Computed values

According to DD-PBE0 on HSE06 geometries, Ca on Al's site next to Li on Al's site in wurtzite AlN (P63mc) (charge 0, spin 1/2, about C1 symmetry, nucleus: N with 1 N at 1.39 Å, 2 Al at 1.95 to 1.96 Å and 1 Li at 1.96 Å, 1.39 Å from the atom with the most spin) has an isotropic hyperfine parameter A_iso of ¹⁴N of 14.7 MHz, a dipolar hyperfine coupling T of ¹⁴N (A∥ = A_iso + 2T) of 21.2 MHz, a CQ(¹⁴N) of -4.30 MHz and a net unpaired spin inside the atomic Voronoi polyhedron of 0.399 electrons.
At the r²SCAN level, Zr substituting for Ni at the Σ5 (310)[001] symmetric tilt grain boundary in CsCl-type NiAl (one Zr atom per 0.52 nm² of boundary, pulled along its normal at 0 K with the lateral lattice held, 112-site bicrystal 5.7 Å across at its narrowest with boundaries 13 Å apart, strain counted from the clean bicrystal's length) (remark: not fully relaxed) shows a centre-to-nearest-nucleus radius of the biggest void at 27% elongation of 3.6 angstrom and a largest shear offset between neighbouring atoms at 27% strain of 3.2 angstrom.
At the HSE06-D3(BJ)//r2SCAN+rVV10 level, the reaction AsH3(g) + CH3* → AsH2* + CH4(g) (exchange with a surface group; the molecule's H atom bonds to the surface group's C atom, and the rest of the molecule stays on the surface) at a surface In atom on otherwise clean InSb(110) surface (a neighbouring Sb bears H, 1.80 nm² cell) (remark: not checked against measurements) shows a surface reaction barrier from the adsorbed reactant, E_act of 1.02 eV, a transition state energy with respect to the isolated reactants of 0.27 eV and a reverse barrier from the adsorbed products of 1.57 eV.
According to rev-vdW-DF2//r2SCAN+rVV10, the etch step (*Ge)GeCl3 + HF(g) + H2O(g) → *GeH + GeCl3F(g) + H2O(g) (HF breaking the last Ge-Ge back bond, with H2O as the proton's relay) on Ge(111) with a single hydrogen atom chemisorbed on each first-layer germanium atom (1.25 nm² cell) (remark: not checked against measurements) has an E_coads (both molecules before reaction, negative when bound) of -0.85 eV, an overall reaction energy (isolated reactants to isolated products) of 0.62 eV, a relative energy of the adsorbed product state (separated reactants = 0) of 0.16 eV and a total desorption energy of the two gaseous products of 0.46 eV.
According to r2SCAN molecular dynamics, one impact of a neutral 25 eV Ne atom on clean (110) surface of molybdenum (incident along the normal, on a line that passes 0.87 Å from Mo at the top and 0.84 Å from Mo 2.1 Å below the top, slab at 0 K, depths below the host's highest atom, negative above it) (remark: one trajectory, not a mean) has a potential energy gain after 0.8 fs of -0.02 eV, a potential energy gain after 5 fs of 0.03 eV, a potential energy gain after 9.3 fs of 0.36 eV, a potential energy gain after 13.5 fs of 2.48 eV, a potential energy gain after 19.6 fs of 15.87 eV and a potential energy gain after 27 fs of 6.77 eV.
At the r2SCAN on r2SCAN+rVV10 geometries level, intact adsorbed tBuOH on bare Ir(111) (coverage 0.98 per nm²) shows a work function of the adsorbate-covered surface of 4.35 eV.
According to r2SCAN ΔSCF on r2SCAN+rVV10 geometries, an N atom (in C2H6N; bonded to 2 C, and to 2 Rh of the surface) of the adsorbed product of the step SiMe3* → SiMe2* + Me* (earlier: SiMe3(NMe2) dissociates at its bond to NMe2) on bare Rh(111) (coverage 1.01 per nm²) (remark: its lab check passed, but had no case like this; the product may have lower forms) has a binding energy of the N 1s photoemission line (zero at the Fermi level, calibrated using one measured line) of 398.38 eV.
At the GGA-PBEsol level, the band of the bend of OH bonded to Si (mixed with the motion of the slab's own bonds; Si-O stretch of OH bonded to Si; one mode per cell) at the reacting site before the step O-H* + SiMe3(OEt) → O-SiMe3* + EtOH on amorphous SiO₂ with a surface OH density of 4.1 nm⁻² (1.5 nm² cell) (remark: such values missed their lab check in r2SCAN+rVV10; one small patch, and a learned potential made the glass; less sure, as it couples to atoms that were held) shows a harm. freq. of 852 cm-1.
According to r2SCAN+rVV10, a short-circuited W(110)/wurtzite Al₀.₆₇Sc₀.₃₃N(0001)/W(110) capacitor (8 cation planes thick, ordered alloy with zigzag chains of the rarer cation, bcc W strained to fit the film, abrupt single-domain model, with 1 N added for each outermost cation at its top interface, polarized away from the top interface) (remark: not checked against measurements; an electrode reconstructed) has a change in conduction band offset at the top electrode relative to the stoichiometric interface of 1.42 eV.
At the harmonic transition-state theory on rev-vdW-DF2 level, the surface reaction SiH₂Br₂(ads) → SiH₂Br(ads) + Br(ads) on ScSi(010) with mixed Sc/Si termination (c < a < b) (remark: this method missed its lab check on barriers; an adsorbate has partly split; it probably has a faster way to split; no saddle was found on the path) shows a lg(k_fwd/s⁻¹) at 200 °C of 13.0, a lg(k_fwd/s⁻¹) at 300 °C of 13.1 and a lg(k_fwd/s⁻¹) at 400 °C of 13.1.
At the harmonic transition-state theory on r2SCAN+rVV10//rev-vdW-DF2 level, MoBr₄* → MoBr₃* + Br* on the Si-terminated (101̄1) surface of hexagonal MoSi₂ (remark: the same calculation in rev-vdW-DF2 missed its lab check on barriers; the surface itself rearranges; it probably has a faster way to split) shows a lg(k_fwd/s⁻¹) at 200 °C of 11.2, a lg(k_fwd/s⁻¹) at 300 °C of 11.4, a lg(k_fwd/s⁻¹) at 400 °C of 11.6, a log10 of the reverse rate constant in s⁻¹ at 300 °C, per site at unit coverages of 6.2 and a reactive sticking coefficient at 300 °C (log10) of 0.0.
At the harmonic transition-state theory on RPBE//rev-vdW-DF2 level, Hf(NH₃)Cl₂(a) → Hf(NH₃)Cl(a) + Cl(a) on HfN(100)-Hf/N shows a lg(k_fwd/s⁻¹) at 200 °C of 3.0, a lg(k_fwd/s⁻¹) at 300 °C of 4.6 and a lg(k_fwd/s⁻¹) at 400 °C of 5.8.
At the harmonic transition-state theory on optB88-vdW//rev-vdW-DF2 level, H₂O* dissociation to OH* and H* on the Ru(101̄5) surface at a Cp precoverage of 1.8 nm⁻² (1.69 nm² cell) (remark: the same calculation in rev-vdW-DF2 missed its lab check on clean surfaces' barriers) shows a lg(k_fwd/s⁻¹) at 200 °C of 7.5, a lg(k_fwd/s⁻¹) at 300 °C of 8.4, a lg(k_fwd/s⁻¹) at 400 °C of 9.0 and a log10 of the reverse rate constant in s⁻¹ at 300 °C, per site at unit coverages of -0.9.
At the HSE level, C on O's site near the interface of amorphous SiO2 on β-Ga2O3(-201) (3.2 Å into the β-Ga2O3 from interface 1) (remark: one site in one model; one charge is only metastable; includes a wider rearrangement of the stack; an unsure charge correction; this method missed its lab check) shows an E(+4/+3) − EV(β-Ga₂O₃) of 4.62 eV.
At the DFT-LDA level, antipolar orthorhombic (Pbca) HfO2 with N on 3.12% of the anion sites and F on 3.12% of the anion sites (stress-free, Hf32O60N2F2 cell) (remark: not checked against measurements) shows a relative energy (polar Pca2_1 phase = 0) of -17.1 meV per formula unit.
According to rev-vdW-DF2, SiH₃Cl* dissociation to SiH₂Cl* + H* on the (111) face of Si-terminated NiSi₂ carrying 5.2 CH₂CHCH₂ per nm² (1.15 nm² cell) (remark: not checked against measurements; the surface itself rearranges; the layer has a lower arrangement that the search missed; the search may have missed a lower arrangement of the layer) has a reaction energy with each species adsorbed separately of -0.68 eV.
At the CCSD(T)//ωB97X-D3(BJ) level, the gas-phase dissociative electron attachment e⁻ + TiCp(OMe) → Ti(OMe)⁻ + Cp (remark: not checked against measurements) shows a thermochemical onset at 0 K of 4.02 eV.
According to PBEsol with a finer k-mesh on r2SCAN+rVV10 geometries, a short-circuited RuAl(110)/Hf₀.₅Zr₀.₅O₂(001)/RuAl(110) capacitor with a ferroelectric Pca2_1 film (8 cation planes thick, ordered alloy, CsCl-type RuAl strained to fit the film, abrupt single-domain model, polarization counted from cubic fluorite, with 1/2 O removed for each outermost cation at its top interface) (remark: not checked against measurements) has an energy difference between polarization states (up minus down) of 0.10 J/m².
At the r2SCAN+rVV10 level, an antiparallel bilayer of Sb2Te3 sliding from AbCaB CbAcB to AbCaB AcBaC stacking (sites lettered from the bottom, anions in capitals) (remark: not checked against measurements) shows a second-order 2D elastic constant C11 of a single sheet of 67.8 N/m and a second-order 2D elastic constant C12 of a single sheet of 17.3 N/m.
According to r2SCAN molecular dynamics, the recoil ejection of HfBr from the surface of reconstructed bare monoclinic HfO₂(001) with O then replaced by 2 Br at 0.9 per nm² (kick along the outward normal to the group HfBr as a whole with ligands that it shared with its neighbours, which has 4 Hf-O and 1 Hf-Br bonds to the surface and whose Hf lies 1.93 Å below the highest atom, 1.06 nm² cell at 0 K, one trajectory after a recoil of 22.05 eV) has a potential energy gain after 118.91 fs of 11.82 eV, a potential energy gain after 142.34 fs of 13.75 eV, a potential energy gain after 175.34 fs of 14.46 eV, a potential energy gain after 211.34 fs of 14.82 eV and a potential energy gain after 250.34 fs of 14.22 eV.
According to r2SCAN+rVV10, Hf_Pt in free-standing monolayer 1T-PtSe₂ (remark: a lower bound, as the guest's own compounds aren't counted; not checked against measurements) has a neutral defect formation energy under Pt-rich conditions, with μ_Hf referenced to hcp Hf of -2.81 eV and a neutral defect formation energy under Se-rich conditions, with μ_Hf referenced to hcp Hf of -3.87 eV.
According to HSE06 on r2SCAN geometries, interstitial Ag in amorphous Si₄O₅N₂ (charge 0, mean over cells' lowest sites) (remark: not checked against measurements; a learned potential made the glass; charge or spin leaves the guest in some cells) has an E_sol vs. isolated Ag atom of -0.59 eV.
At the B3LYP-D4/C-PCM with no outer waters level, [Sn(C₂O₄)(OH)₃(H₂O)]- in aqueous media (distorted octahedral, singlet, ligand bound by 2 carboxyl O; ligand, in any protonation state: oxalate) shows a harmonic wavenumber of the highest-frequency mode of 3802 cm-1.
According to r2SCAN with a full core hole, an O atom (neighbours In at 2.02 Å (which has 4 O), In at 2.09 Å (5 O), In at 2.16 Å (5 O); 2.61 Å from the defect) at an O vacancy (charge 0; the missing O was bonded to 1 In, 1 Ga and 1 Zn; nearest metals Zn at 1.6 Å, Ga at 1.6 Å, In at 2.2 Å, Ga at 3.2 Å and Ga at 3.7 Å) in amorphous In-Ga-Zn oxide (In:Ga:Zn = 3:2:1) (1 eV broadening, energy scale calibrated to ZnO's measured peak) (remark: such values missed their lab check; a learned potential made the glass) has an oxygen K-edge XAS onset (0.25 Mb cross-section threshold) of 531.06 eV, an O K-edge XAS centroid (528–548 eV) of 538.22 eV, a location of the 1st of 2 maxima in the O K-edge absorption cross-section of 532.2 eV and an O K-edge NEXAFS peak energy (2nd peak out of 2) of 538.4 eV.